Computed values

crystal & space group & system & theory & result \\
\hline
Ga$_3$Mo$_3$Nb$_2$ & P6$_3$/mcm, No. 193 & (10-12) face & DFT-r2SCAN & surface energy 1.5 J/m2 \\
GaCdCuTe$_3$ & Cm, No. 8 & - & DFT-HSE06 & net magnetic moment 0.0 μB/atom \\